formula; case; method; remark; result
tetragonal (P42/nmc) ZrO2 with Lu on 6.25% of the cation sites and compensating vacancies on 1.56% of the O sites; clamped to the polar phase's (001) plane at -2% biaxial strain, in its own lowest orientation, one quasi-random Zr30Lu2O63 cell; r²SCAN+rVV10; -; "mean BEC of Lu 3.97 e; mean BEC of Zr 5.44 e; mean BEC of O -2.72 e"
tetragonal (P42/nmc) HfO2 with Lu on 12.5% of the cation sites and Ta on 12.5% of the cation sites; stress-free, one quasi-random Hf24Lu4Ta4O64 cell; r²SCAN+rVV10; the tetragonal cell is distorted, and is tetragonal only on average; "mean BEC of Lu 3.96 e; mean BEC of Hf 5.29 e; mean BEC of Ta 6.03 e; mean BEC of O -2.61 e"
Lu/Nb co-doped tetragonal ZrO2 (P42/nmc) with 3.12% Lu and 3.12% Nb on the cation sites; stress-free, one quasi-random Zr30LuNbO64 cell; r²SCAN+rVV10; -; "mean BEC of Lu 3.98 e; mean BEC of Zr 5.46 e; mean BEC of Nb 6.09 e; mean BEC of O -2.72 e"